Calculated properties

GGA-PBE predicts that SnLi2 (space group Fm-3m) has a ΔEf of -0.07 eV/atom.
r²SCAN+U gives Co3Sb4O6F6 (space group R3) a ΔEf of -1.91 eV/atom.
r²SCAN predicts that RhNiLiCl6 (space group R3) has a ΔEf of -1.22 eV/atom.
r²SCAN gives RuCdPb2O6 (space group C2/m) a ΔEf of -1.16 eV/atom.
PBE0 gives LuCaNaF6 (space group P3) a ΔEf of -3.90 eV/atom.
r²SCAN+rVV10 predicts that Mg-stabilized sodium beta″-alumina (Al10MgNa2O17) (space group R3m) has a ΔEf of -3.20 eV/atom.
r²SCAN gives Nb2TiCoS6 (space group P6322) a ΔEf of -1.22 eV/atom.
GGA-PBEsol predicts that Cu2BaO2 (space group C222) has a ΔEf of -1.34 eV/atom.
r²SCAN predicts that CrFe2MgO6 (space group Pna21) has a ΔEf of -2.04 eV/atom.
r²SCAN gives Mg3Y5H6 (space group P4mm) a ΔEf of -0.54 eV/atom.
GGA-PBE gives Sn3Zr5C (space group P63/mcm) a ΔEf of -0.69 eV/atom.
HSE gives TaAlO4 (space group I41md) a ΔEf of -3.00 eV/atom.